| Crystal | Symmetry | System | Theory | Remark | Effective mass of electrons [mₑ] | measured |
|---|---|---|---|---|---|---|
| monoclinic LiGeTaO5 | C2/c | +2.4% uniaxial strain along [010] | GGA-PBE | - | 1.03 | - |
| In2GaAlO6 | R3 | - | GGA-PBEsol | - | 0.23 | - |
| alpha-SnSe | Pnma | +2.25% uniaxial strain along [010] | r²SCAN | - | 0.22 | - |
| TiSO5 | Pnma | +1.6% biaxial strain in the (001) plane | r²SCAN | doubtful | 1.12 | - |
| tetragonal LiGaO2 | P4/mmm | +1.6% uniaxial strain along [001], other dimensions held | LDA | - | 0.19 | - |
| rhombohedral ordered In0.5Al0.5Sb | R3m | - | GGA-PBE | doubtful: the gap is so narrow that the bands may be inverted | 0.02 | - |
| ZrPtS4 | P2/m | -3% biaxial strain in the (100) plane | PBE+rVV10L | doubtful | 0.64 | - |
| brookite TiO2 | - | -0.5% biaxial strain in the (001) plane | GGA-PBEsol | - | 1.39 | unstrained TiO2 (anatase, I41/amd): electron mass 1 m_e (smallest effective mass, slightly oxygen-deficient) |
| orthorhombic ordered Ge0.125Si0.875 | Pmm2 | +4.5% shear strain between [100] and [010] | GFN1-xTB (tight binding) | doubtful: the gap is so narrow that the bands may be inverted | 0.36 | - |
| Sb2Se2Te | - | isolated sheet, +2.25% uniaxial strain in its plane, at right angles to a shortest lattice vector | r²SCAN | - | 0.12 | - |
| orthorhombic Ba2SrTi3O9 | Cmmm | - | GGA-PBEsol | - | 0.56 | - |
| orthorhombic SiSe2 | - | +1% biaxial strain in the (100) plane | rev-vdW-DF2 | - | 0.60 | - |
| In2SeS | R3m | - | LDA | doubtful: the gap is so narrow that the bands may be inverted | 0.07 | - |
| CdMgTe2 | P3m1 | - | revPBE | - | 0.12 | - |
| rhombohedral Bi3SbS6 | R3m | - | r²SCAN | - | 0.24 | - |
| rhombohedral ordered In0.5Ga0.5AlO3 | R3 | +3% uniaxial strain along [11-20], other dimensions held | LDA | - | 0.29 | - |
| orthorhombic Sr2SnS4 | Ama2 | +2% uniaxial strain along [100], other dimensions held | r²SCAN | - | 0.46 | - |
| monoclinic ordered Hf0.25Zr0.25Ti0.5O2 | Pm | +1.5% uniaxial strain along [010] | GGA-PBEsol | - | 1.48 | - |
| rhombohedral ordered Cd0.4Zn0.6S0.8Se0.2 | R3m | - | GGA-PBEsol | - | 0.13 | - |
| beta-NaS | - | - | SCAN | - | 0.56 | - |
| tetragonal Na2HgI4 | I-4 | -1% biaxial strain in the (001) plane | r²SCAN | - | 0.55 | - |
| monoclinic ordered Mg0.75Zn0.25S | C2/m | -1.2% biaxial strain in the (010) plane | r²SCAN | - | 0.35 | - |
| Zn4SnS6 | Cc | - | GGA-PBE | - | 0.25 | - |
| tetragonal BaPbSn2O6 | P4/mmm | +0.5% uniaxial strain along [001] | WC | - | 0.19 | - |